Simulation summary

[r²SCAN] In-Ga-Zn oxide (amorphous, 1:4:1 metal atomic ratio), O atom (bonded to 1 In and 2 Ga; to 2 In and 1 Ga without the defect; 2.58 Å from the defect) at an O vacancy holding two H (charge 0; as two H on metals; the missing O was bonded to 3 Ga; nearest metals Ga at 2.1 Å, Ga at 2.3 Å, Ga at 2.9 Å, Zn at 3.0 Å and Ga at 3.2 Å) (remark: not checked against measurements; a learned potential made the glass; includes a lasting rearrangement of the glass; with the core hole its sign may differ): initial-state O 1s binding energy relative to the average for oxygen in the defect-free film = 0.60 eV, change in the atom's initial-state O 1s binding energy on introducing the defect = 0.31 eV
[r²SCAN] amorphous In-Ga oxide (In:Ga = 1:1), O atom (bonded to 3 In; 3.00 Å from the defect) at an O vacancy (charge +2; the missing O was bonded to 3 In and 1 Ga; nearest metals In at 2.4 Å, In at 2.4 Å, Ga at 2.5 Å, In at 2.6 Å and Ga at 3.1 Å) (remark: not checked against measurements; a learned potential made the glass; includes a lasting rearrangement of the glass; without the cell's charged background, about 0.2 eV higher per unit of positive charge; with the core hole its sign may differ): initial-state O 1s binding energy relative to the average for oxygen in the defect-free film = -0.39 eV, change in the atom's initial-state O 1s binding energy on introducing the defect = 0.01 eV
[r²SCAN] amorphous oxide of In and Zn in the atomic ratio 2:1, O atom (bonded to 4 In; 3.54 Å from the defect) at an O vacancy (charge +2; the missing O was bonded to 2 In and 2 Zn; nearest metals Zn at 2.1 Å, In at 2.4 Å, Zn at 2.5 Å, In at 2.7 Å and In at 3.2 Å) (remark: not checked against measurements; a learned potential made the glass; without the cell's charged background, about 0.2 eV higher per unit of positive charge; with the core hole its sign may differ): initial-state O 1s binding energy relative to the average for oxygen in the defect-free film = 0.25 eV, change in the atom's initial-state O 1s binding energy on introducing the defect = 0.04 eV
[r²SCAN] amorphous Ga-Zn oxide (Ga:Zn = 1:1), O atom (bonded to 1 Ga and 3 Zn; 3.06 Å from the defect) at an O vacancy holding one H (charge +1; as H on metal; the missing O was bonded to 1 Ga and 2 Zn; nearest metals Zn at 1.7 Å, Zn at 2.0 Å, Ga at 2.9 Å, Ga at 3.0 Å and Ga at 3.4 Å) (remark: not checked against measurements; a learned potential made the glass; without the cell's charged background, about 0.2 eV higher per unit of positive charge; with the core hole its sign may differ): initial-state O 1s binding energy relative to the average for oxygen in the defect-free film = 0.07 eV, change in the atom's initial-state O 1s binding energy on introducing the defect = -0.01 eV
[r²SCAN] amorphous oxide of In and Ga in the atomic ratio 1:2, O atom (neighbours Ga at 1.83 Å (which has 4 O), Ga at 1.85 Å (4 O), In at 2.09 Å (6 O); 3.5 Å from the defect) at an O vacancy (charge +2; the missing O was bonded to 1 In and 2 Ga; nearest metals In at 2.4 Å, Ga at 2.5 Å, Ga at 2.6 Å, Ga at 2.8 Å and Ga at 3.2 Å) (remark: not checked against measurements; a learned potential made the glass; includes a lasting rearrangement of the glass; without the cell's charged background, about 0.2 eV higher per unit of positive charge; with the core hole its sign may differ): initial-state O 1s binding energy relative to the average for oxygen in the defect-free film = -0.15 eV, change in the atom's initial-state O 1s binding energy on introducing the defect = -0.73 eV
[r²SCAN] amorphous oxide of In and Ga in the atomic ratio 1:5, O atom (bonded to 3 Ga; 1.68 Å from the defect) at interstitial H (charge -1; as a hydroxyl; nearest metals Ga at 2.2 Å, In at 2.6 Å, Ga at 2.8 Å, Ga at 2.8 Å and Ga at 3.1 Å) (remark: not checked against measurements; a learned potential made the glass; metals trap two of the electrons, and in HSE06 such forms are almost never as stable as charge +1; includes a lasting rearrangement of the glass; without the cell's charged background, about 0.2 eV higher per unit of positive charge; with the core hole its sign may differ): initial-state O 1s binding energy relative to the average for oxygen in the defect-free film = -0.12 eV, change in the atom's initial-state O 1s binding energy on introducing the defect = 0.30 eV
[r²SCAN] amorphous oxide of In and Ga in the atomic ratio 3:1, O atom (bonded to 2 In and 1 Ga; 3.64 Å from the defect) at an O vacancy (charge +2; the missing O was bonded to 2 In and 1 Ga; nearest metals Ga at 2.1 Å, In at 2.5 Å, In at 2.7 Å, In at 3.1 Å and In at 3.2 Å) (remark: not checked against measurements; a learned potential made the glass; without the cell's charged background, about 0.2 eV higher per unit of positive charge; with the core hole its sign may differ): initial-state O 1s binding energy relative to the average for oxygen in the defect-free film = 0.21 eV, change in the atom's initial-state O 1s binding energy on introducing the defect = 0.28 eV
[r²SCAN] amorphous oxide of In and Zn in the atomic ratio 1:3, O atom (bonded to 1 In and 3 Zn; 2.55 Å from the defect) at an O vacancy with one H 3.5 Å away (charge -1; as H on metal; the missing O was bonded to 1 In and 3 Zn; the metals nearest to the vacant site are Zn at 1.5 Å, Zn at 2.0 Å, Zn at 2.1 Å, In at 2.1 Å and In at 3.5 Å) (remark: not checked against measurements; a learned potential made the glass; it may ionize in a larger cell; metals trap two of the electrons, and in HSE06 such forms are almost never as stable as charge +1; without the cell's charged background, about 0.2 eV higher per unit of positive charge; with the core hole its sign may differ): initial-state O 1s binding energy relative to the average for oxygen in the defect-free film = -0.21 eV, change in the atom's initial-state O 1s binding energy on introducing the defect = -0.33 eV
[r²SCAN] In-Ga-Zn oxide (amorphous, 2:3:1 metal atomic ratio), O atom (bonded to 3 In and 1 Zn; 2.78 Å from the defect) at interstitial H (charge -1; as H on metal; nearest metals Ga at 1.7 Å, In at 1.9 Å, Ga at 2.8 Å, Ga at 3.0 Å and Ga at 3.0 Å) (remark: not checked against measurements; a learned potential made the glass; usually not the lowest form at this charge; without the cell's charged background, about 0.2 eV higher per unit of positive charge; with the core hole its sign may differ): initial-state O 1s binding energy relative to the average for oxygen in the defect-free film = -0.38 eV, change in the atom's initial-state O 1s binding energy on introducing the defect = -0.12 eV
[r²SCAN] InGaZnO4 with an amorphous structure, O atom (bonded to 1 In, 1 Ga and 2 Zn; to 1 Ga and 3 Zn without the defect; 2.50 Å from the defect) at an O vacancy holding one H (charge -1; as H on metal; the missing O was bonded to 2 In and 2 Zn; nearest metals Zn at 1.8 Å, Zn at 2.0 Å, In at 2.1 Å, In at 2.6 Å and Zn at 3.8 Å) (remark: not checked against measurements; a learned potential made the glass; it may ionize in a larger cell; metals trap two of the electrons, and in HSE06 such forms are almost never as stable as charge +1; without the cell's charged background, about 0.2 eV higher per unit of positive charge; with the core hole its sign may differ): initial-state O 1s binding energy relative to the average for oxygen in the defect-free film = -0.14 eV, change in the atom's initial-state O 1s binding energy on introducing the defect = 0.03 eV
[r²SCAN] In-Ga-Zn oxide (amorphous, 4:1:1 metal atomic ratio), O atom (bonded to 2 In, 1 Ga and 1 Zn; 2.91 Å from the defect) at an O vacancy holding one H (charge +1; as H on metal; the missing O was bonded to 2 In and 1 Ga; nearest metals Ga at 1.7 Å, In at 2.4 Å, In at 2.6 Å, In at 3.3 Å and In at 3.6 Å) (remark: not checked against measurements; a learned potential made the glass; without the cell's charged background, about 0.2 eV higher per unit of positive charge; with the core hole its sign may differ): initial-state O 1s binding energy relative to the average for oxygen in the defect-free film = 0.09 eV, change in the atom's initial-state O 1s binding energy on introducing the defect = 0.02 eV
[r²SCAN] In-Ga-Zn oxide (amorphous, 5:1:6 metal atomic ratio), O atom (bonded to 2 In and 1 Zn; 2.66 Å from the defect) at an O vacancy (charge +2; the missing O was bonded to 2 In and 2 Zn; nearest metals Zn at 2.1 Å, In at 2.2 Å, In at 2.6 Å, Zn at 2.8 Å and Zn at 3.1 Å) (remark: not checked against measurements; a learned potential made the glass; without the cell's charged background, about 0.2 eV higher per unit of positive charge; with the core hole its sign may differ): initial-state O 1s binding energy relative to the average for oxygen in the defect-free film = 0.12 eV, change in the atom's initial-state O 1s binding energy on introducing the defect = 0.49 eV
[r²SCAN] amorphous Ga-Zn oxide (Ga:Zn = 1:5), O atom (bonded to 4 Zn; 2.67 Å from the defect) at an O vacancy (charge +2; the missing O was bonded to 4 Zn; nearest metals Zn at 2.1 Å, Zn at 2.4 Å, Zn at 2.5 Å, Zn at 2.5 Å and Zn at 3.0 Å) (remark: not checked against measurements; a learned potential made the glass; without the cell's charged background, about 0.2 eV higher per unit of positive charge; with the core hole its sign may differ): initial-state O 1s binding energy relative to the average for oxygen in the defect-free film = 0.84 eV, change in the atom's initial-state O 1s binding energy on introducing the defect = 0.73 eV
[r²SCAN] amorphous oxide of In and Zn in the atomic ratio 1:1, O atom (bonded to 3 In and 1 Zn; 3.84 Å from the defect) at interstitial H (charge +1; as a hydroxyl; nearest metals In at 2.4 Å, Zn at 2.4 Å, In at 2.7 Å, Zn at 2.7 Å and In at 2.7 Å) (remark: not checked against measurements; a learned potential made the glass; without the cell's charged background, about 0.2 eV higher per unit of positive charge; with the core hole its sign may differ): initial-state O 1s binding energy relative to the average for oxygen in the defect-free film = 0.32 eV, change in the atom's initial-state O 1s binding energy on introducing the defect = 0.12 eV
[r²SCAN] amorphous oxide of Ga and Zn in the atomic ratio 5:1, O atom (bonded to 2 Ga and 1 Zn; 3.17 Å from the defect) at an O vacancy (charge 0; the missing O was bonded to 2 Ga and 1 Zn; nearest metals Ga at 1.3 Å, Zn at 1.8 Å, Ga at 2.4 Å, Ga at 2.9 Å and Zn at 3.5 Å) (remark: not checked against measurements; a learned potential made the glass; with the core hole its sign may differ): initial-state O 1s binding energy relative to the average for oxygen in the defect-free film = -0.31 eV, change in the atom's initial-state O 1s binding energy on introducing the defect = 0.09 eV
[r²SCAN] In-Ga-Zn oxide (amorphous, 3:2:1 metal atomic ratio), O atom (bonded to 1 In and 2 Ga; 3.82 Å from the defect) at interstitial H (charge -1; as a hydroxyl; nearest metals Zn at 2.4 Å, Ga at 2.4 Å, Ga at 2.5 Å, Ga at 2.7 Å and In at 2.9 Å) (remark: not checked against measurements; a learned potential made the glass; metals trap two of the electrons, and in HSE06 such forms are almost never as stable as charge +1; includes a lasting rearrangement of the glass; without the cell's charged background, about 0.2 eV higher per unit of positive charge; with the core hole its sign may differ): initial-state O 1s binding energy relative to the average for oxygen in the defect-free film = -0.24 eV, change in the atom's initial-state O 1s binding energy on introducing the defect = -0.06 eV
[r²SCAN] In-Ga-Zn oxide (amorphous, 2:1:2 metal atomic ratio), O atom (bonded to 1 In, 1 Ga and 2 Zn; 3.36 Å from the defect) at an O vacancy holding one H (charge +1; as H on metal; the missing O was bonded to 2 In and 1 Zn; nearest metals In at 2.1 Å, Zn at 2.5 Å, Zn at 2.6 Å, In at 2.7 Å and Zn at 3.2 Å) (remark: not checked against measurements; a learned potential made the glass; without the cell's charged background, about 0.2 eV higher per unit of positive charge; with the core hole its sign may differ): initial-state O 1s binding energy relative to the average for oxygen in the defect-free film = 0.38 eV, change in the atom's initial-state O 1s binding energy on introducing the defect = -0.03 eV
[r²SCAN] amorphous oxide of Ga and Zn in the atomic ratio 1:2, O atom (neighbours Ga at 1.86 Å (which has 4 O), Ga at 1.89 Å (3 O), Zn at 1.91 Å (3 O); 2.85 Å from the defect) at an O vacancy with one H 3.8 Å away (charge -1; as H on metal; the missing O was bonded to 2 Ga and 1 Zn; the metals nearest to the vacant site are Zn at 1.7 Å, Ga at 1.8 Å, Zn at 2.1 Å, Zn at 2.4 Å and Zn at 2.8 Å) (remark: not checked against measurements; a learned potential made the glass; metals trap two of the electrons, and in HSE06 such forms are almost never as stable as charge +1; without the cell's charged background, about 0.2 eV higher per unit of positive charge; with the core hole its sign may differ): initial-state O 1s binding energy relative to the average for oxygen in the defect-free film = 0.12 eV, change in the atom's initial-state O 1s binding energy on introducing the defect = -0.41 eV
[r²SCAN] In-Ga-Zn oxide (amorphous, 1:3:6 metal atomic ratio), O atom (bonded to 1 In, 1 Ga and 1 Zn; 3.05 Å from the defect) at an O vacancy with one H 2.9 Å away (charge -1; as H on metal; the missing O was bonded to 1 Ga and 3 Zn; the metals nearest to the vacant site are Zn at 1.7 Å, Ga at 1.7 Å, Zn at 1.7 Å, Zn at 2.6 Å and Zn at 2.9 Å) (remark: not checked against measurements; a learned potential made the glass; metals trap two of the electrons, and in HSE06 such forms are almost never as stable as charge +1; without the cell's charged background, about 0.2 eV higher per unit of positive charge; with the core hole its sign may differ): initial-state O 1s binding energy relative to the average for oxygen in the defect-free film = -0.20 eV, change in the atom's initial-state O 1s binding energy on introducing the defect = -0.24 eV
[r²SCAN] amorphous oxide of In and Zn in the atomic ratio 5:1, O atom (bonded to 3 In and 1 Zn; 3.43 Å from the defect) at an O vacancy holding one H (charge +1; as H on metal; the missing O was bonded to 3 In; nearest metals In at 2.0 Å, In at 2.0 Å, In at 2.2 Å, Zn at 3.3 Å and In at 3.6 Å) (remark: not checked against measurements; a learned potential made the glass; without the cell's charged background, about 0.2 eV higher per unit of positive charge; with the core hole its sign may differ): initial-state O 1s binding energy relative to the average for oxygen in the defect-free film = 0.07 eV, change in the atom's initial-state O 1s binding energy on introducing the defect = 0.08 eV
[r²SCAN] amorphous In-Ga-Zn oxide (In:Ga:Zn = 1:3:2), O atom (bonded to 1 In and 3 Zn; 2.87 Å from the defect) at an O vacancy holding two H (charge +2; as one H on metal and a hydroxyl; the missing O was bonded to 1 Ga and 3 Zn; nearest metals Zn at 1.8 Å, Zn at 1.9 Å, Ga at 2.2 Å, Zn at 2.9 Å and Ga at 3.3 Å) (remark: not checked against measurements; a learned potential made the glass; without the cell's charged background, about 0.2 eV higher per unit of positive charge; with the core hole its sign may differ): initial-state O 1s binding energy relative to the average for oxygen in the defect-free film = 0.09 eV, change in the atom's initial-state O 1s binding energy on introducing the defect = 0.21 eV
[r²SCAN] In-Ga-Zn oxide (amorphous, 10:1:1 metal atomic ratio), O atom (bonded to 2 In and 1 Zn; to 3 In and 1 Zn without the defect; 3.34 Å from the defect) at an O vacancy (charge +2; the missing O was bonded to 2 In and 1 Zn; nearest metals In at 2.4 Å, Zn at 2.5 Å, In at 2.6 Å, In at 3.3 Å and In at 3.6 Å) (remark: not checked against measurements; a learned potential made the glass; the structure isn't a minimum in HSE06; includes a lasting rearrangement of the glass; without the cell's charged background, about 0.2 eV higher per unit of positive charge; with the core hole its sign may differ): initial-state O 1s binding energy relative to the average for oxygen in the defect-free film = -0.26 eV, change in the atom's initial-state O 1s binding energy on introducing the defect = -0.38 eV
[r²SCAN] In-Ga-Zn oxide (amorphous, 1:1:4 metal atomic ratio), O atom (bonded to 1 In and 3 Zn; 2.95 Å from the defect) at an O vacancy holding one H (charge -1; as H on metal; the missing O was bonded to 1 Ga and 2 Zn; nearest metals Ga at 1.6 Å, Zn at 1.7 Å, Zn at 2.3 Å, Zn at 3.1 Å and Zn at 3.2 Å) (remark: not checked against measurements; a learned potential made the glass; metals trap two of the electrons, and in HSE06 such forms are almost never as stable as charge +1; without the cell's charged background, about 0.2 eV higher per unit of positive charge; with the core hole its sign may differ): initial-state O 1s binding energy relative to the average for oxygen in the defect-free film = 0.28 eV, change in the atom's initial-state O 1s binding energy on introducing the defect = -0.01 eV
[r²SCAN] In2O3 with an amorphous structure, O atom (bonded to 4 In; 3.34 Å from the defect) at interstitial H (charge -1; as a hydroxyl; nearest metals In at 2.6 Å, In at 2.7 Å, In at 2.7 Å, In at 2.9 Å and In at 2.9 Å) (remark: not checked against measurements; a learned potential made the glass; metals trap two of the electrons, and in HSE06 such forms are almost never as stable as charge +1; includes a lasting rearrangement of the glass; without the cell's charged background, about 0.2 eV higher per unit of positive charge; with the core hole its sign may differ): initial-state O 1s binding energy relative to the average for oxygen in the defect-free film = -0.05 eV, change in the atom's initial-state O 1s binding energy on introducing the defect = -0.21 eV